Computed values

Formula	Space group	System	Method	Remark	Result
α-cristobalite SiO2(101) surface with 4.9 single silanol groups/nm²	-	reaction O-SiH(NMe2)2* + MeOH → O-SiH(NMe2)(OMe)* + HNMe2 (co-reactant's ligand exchange; following O-H* + SiH(NMe2)3 → O-SiH(NMe2)2* + HNMe2; the grafted Si is bonded to one O of the surface), simulation cell of area 1.63 nm²	HSE06-D3(BJ)//r2SCAN+rVV10 with a ωB97M-V cluster correction	not checked against measurements	adsorption energy E_ads of the reactant (negative = exothermic) -0.78 eV; ΔE_rxn (separated reactants → separated products) -0.41 eV; pre-desorption reaction energy E_rxn (vs. separated reactants) -0.82 eV; gaseous product desorption energy 0.42 eV
initially bare Al(110), then modified (added Br: 2.2 per nm²)	-	recoil ejection of Br from the surface, kick along the outward normal to the Br atom, which has 1 Br-Al bond to the surface and is outermost, 0.90 nm² cell at 0 K	r2SCAN+rVV10 on r2SCAN geometries	the same calculation in r2SCAN missed its lab check on differences between elements' cohesive energies	rigid dissociation energy for loss of neutral Br (no atoms relaxed) 3.44 eV
InGaZnO4 (amorphous, quench rate = 3 K/ps)	-	O atom (bonded to 1 In, 1 Ga and 2 Zn; 3.80 Å from the defect) at an O vacancy (charge 0; the missing O was bonded to 2 In and 1 Ga; nearest metals In at 1.4 Å, In at 2.3 Å, Ga at 2.4 Å, In at 3.1 Å and Zn at 3.2 Å)	DFT-r2SCAN	not checked against measurements; a learned potential made the glass; with the core hole its sign may differ	initial-state chemical shift of the O 1s binding energy from its mean in the defect-free film 0.38 eV; O 1s BE shift (initial state only, same atom, defective minus pristine) 0.04 eV
amorphous Ga2O3	-	Ga atom (bonded to 5 O; 3.98 Å from the defect) at interstitial H (charge -1; as H on metal; nearest metals Ga at 1.6 Å, Ga at 1.8 Å, Ga at 3.3 Å, Ga at 3.3 Å and Ga at 3.4 Å)	DFT-r2SCAN	such values missed their lab check; a learned potential made the glass; usually not the lowest form at this charge	NQCC C_Q for Ga-71 -22.9 MHz; EFG tensor asymmetry 0.76
fluorinated monoclinic HfO2(-111) surface (18.3 F/nm²)	-	surface O atom (bonded to 2 Hf; 3.5 Å below the adsorbate-free surface's top heavy atom) beside intact adsorbed AlMe2(OiPr), adsorbed at an areal density of 0.76/nm²	r2SCAN ΔSCF on r2SCAN+rVV10 geometries	its lab check passed, but had no case like this; the surface is metastable, as it has a lower form; a bond of the surface opens	O 1s core ionization energy (relative to the vacuum level of the surface with no adsorbate, calibrated using one experimental peak) 536.83 eV; oxygen 1s core-electron binding energy shift (ΔCEBE) from the same level in the substrate -1.01 eV; ΔBE_initial(O 1s) vs. substrate peak -0.89 eV; O 1s core-level shift from the substrate line (final-state part only) -0.12 eV
BN	F-43m	Si on B's site, net spin 0 μB at charge +1 and 1 μB at charge 0	HISS	one charge is never the lowest (negative U)	ΔQ (+1/0) 0.97 amu^½ Å; maximum ionic displacement between the +1 and 0 charge states 0.14 Å
SiGe (F-43m) with Se on 3.12% of the Si sites (7.3×10²⁰ cm⁻³)	-	ordered alloy, periodic array of neutral dopants, at the undoped r2SCAN lattice, site symmetry -43m, no spin-orbit coupling	HSE06 on r2SCAN geometries	not checked against measurements; its carriers are neither clearly free nor bound	doping-induced valence band edge shift (aligned at the host cores) -0.095 eV; spectral weight P_Km(k) of the valence band edge state 97 %; proportion of the VBM wavefunction residing on Se 2.0 %
HCOOH* → COOH* + H* on acac-precovered Ru(0001) (2.5 acac/nm²)	-	1.59 nm² cell, acac: acetylacetonate	RPBE//rev-vdW-DF2	the saddle is mainly another motion than the bond's breaking; the clean surface's cell may differ in width; the top lies below the separated reactants or products	ΔE_a,app (covered − clean), with gas-phase reference states 0.06 eV
Si–N bond-breaking reaction of Si(OH)2F-NHSiH3 (a cluster representing silicon nitride) with HF and HCl in water	-	associative route in 1 M pre-associated etchant with 3 extra explicit solvent waters	PBE0-D3(BJ)/SMD//B3LYP-D4	this method missed its lab check; ωB97M-V's Si-N barriers are far below those from measured etch rates	ΔG‡ at 25 °C (maximum rise in G from the reactants or any prior minimum) 33.0 kJ mol⁻¹; log10(k_Eyring/s⁻¹) per bond at 25 °C with 1 mol/L pre-associated etchant 7.0
monoclinic ZrO2	-	Cl–Nb defect pair (Cl(O)–Nb(Zr)), charge -1, spin 1/2, on the O site with 3 Zr at a mean 2.09 Å, about C1 symmetry, nucleus: Zr with 7 O at 2.06 to 2.30 Å, 3.4 Å from the atom with the most spin	DD-PBE0 on HSE06 geometries	-	site spin magnetisation (Voronoi-cell integration) 0.002 electrons
zinc-blende CdTe	F-43m	interstitial Li, in the growth that favours it most, with chemical potentials relative to the elements of -1.25 eV for Li	r2SCAN+rVV10 with HSE06 band edges + a hydrogenic model with r2SCAN's band mass	a lower state may be missing; not checked against measurements	defect formation energy of the 0 charge state for E_F at the valence band edge 0.81 eV
the reaction TiCl4* + Al* → TiCl3* + AlCl* on Al-terminated γ-TiAl(110) precovered with 17.5 Al per nm²	-	1.37 nm² cell	rev-vdW-DF2	the barrier may be too low, as DFT didn't follow the whole path; DFT didn't follow the whole path	titanium-chlorine distance in the activated complex (bond being broken) 2.20 Å; Cl-Al bond length in the transition state (forming bond) 6.08 Å; magnitude of the imaginary vibrational wavenumber at the saddle point, slab kept rigid 34 1/cm; net Bader charge of the adsorbate at the transition state -0.68 e; ZPE correction to E_a,fwd -0.01 eV